cubic BP, Li_B center by DFT (r2SCAN) => Bader charge on Li for defect charge state q = +1 0.83 e, Bader charge on Li for defect charge state q = -1 0.79 e, Bader charge on Li for defect charge state q = -2 0.78 e
Al2MgO4 spinel (Fd-3m), Li_Al center by DFT (r2SCAN) => Bader charge on Li for defect charge state q = -2 0.89 e
ordered GeSe0.75S0.25 (P-1), Li_i center, ordered phase of the alloy by r2SCAN+rVV10 => Bader charge on Li for defect charge state q = +1 0.87 e